Task: estimate the r²SCAN result for an H atom (neighbours Ga at 1.56 Å (which has 4 O), Ga at 1.86 Å (4 O); nearest O at 2.24 and 2.51 Å) at an O vacancy with one H 2.9 Å away (charge -1; as H on metal; the missing O was bonded to 2 Ga and 1 Zn; the metals nearest to the vacant site are In at 2.1 Å, In at 2.1 Å, Zn at 2.2 Å, Zn at 3.3 Å and Ga at 3.4 Å) in amorphous In-Ga-Zn oxide (In:Ga:Zn = 2:1:2) (remark: such values missed their lab check, which had only other elements; a learned potential made the glass; it may ionize in a larger cell; metals trap two of the electrons, and in HSE06 such forms are almost never as stable as charge +1; includes a lasting rearrangement of the glass).
Answer: electric quadrupole coupling constant C_Q of the ²H nucleus 0.083 MHz and EFG asymmetry parameter η 0.24

Q: What does HSE06 on r2SCAN geometries give for an H atom (neighbours Zn at 1.55 Å (which has 3 O), Zn at 1.75 Å (4 O), Zn at 1.92 Å (4 O); nearest O at 2.13 and 2.72 Å) at interstitial H (charge -1; as H on metal; nearest metals Zn at 1.5 Å, Zn at 1.8 Å, Zn at 1.9 Å, Zn at 2.9 Å and Zn at 3.4 Å) in amorphous In-Ga-Zn oxide (In:Ga:Zn = 2:1:3) (remark: such values missed their lab check, which had only other elements; a learned potential made the glass; usually not the lowest form at this charge; includes a lasting rearrangement of the glass)?
A: The electric quadrupole coupling constant C_Q of the ²H nucleus is 0.088 MHz and the EFG asymmetry parameter η is 0.36.

Task: estimate the r²SCAN result for an H atom (neighbours In at 1.73 Å (which has 5 O), Zn at 1.73 Å (3 O); nearest O at 2.23 and 2.53 Å) at an O vacancy with one H 3.4 Å away (charge -1; as H on metal; the missing O was bonded to 3 In and 1 Zn; the metals nearest to the vacant site are In at 1.7 Å, Zn at 2.0 Å, Zn at 2.2 Å, Zn at 2.7 Å and Zn at 3.0 Å) in amorphous oxide of In and Zn in the atomic ratio 1:3 (remark: such values missed their lab check, which had only other elements; a learned potential made the glass; it may ionize in a larger cell; metals trap two of the electrons, and in HSE06 such forms are almost never as stable as charge +1).
Answer: electric quadrupole coupling constant C_Q of the ²H nucleus 0.082 MHz and EFG asymmetry parameter η 0.19

Q: What does HSE06 on r2SCAN geometries give for an H atom (of a hydroxyl; nearest O at 0.974 and 1.88 Å; its O has In at 2.23 Å (which has 6 O), In at 2.24 Å (6 O), Zn at 2.34 Å (6 O)) at interstitial H (charge +1; as a hydroxyl; nearest metals In at 2.4 Å, Zn at 2.5 Å, Zn at 2.6 Å, In at 2.6 Å and In at 2.6 Å) in amorphous 3:1:1 indium-gallium-zinc oxide (remark: such values missed their lab check, which had only other elements; a learned potential made the glass)?
A: The electric quadrupole coupling constant C_Q of the ²H nucleus is 0.271 MHz and the EFG asymmetry parameter η is 0.03.